DFT results

[r²SCAN] substitutional As on the Si site at the NiSi2(111)/3C-SiC(111) coincidence interface (both sides Si-terminated), most stable solute position, Γ = 1/1.13 atoms/nm², 9:13 interface supercell, twisted by 13.9°, SiC lattice strained 2.9% and 2.9% (remark: an idealized interface, with no sites tried inside the SiC): nearest Ni neighbor distance of the As solute = 2.34 Å, nearest Si neighbor distance of the As solute = 2.36 Å, Bader partial charge of the As impurity atom = -0.62 e, m_Hirshfeld of the As solute = 0.00 μ_B, Voronoi atomic volume of segregated As = 16.5 Å3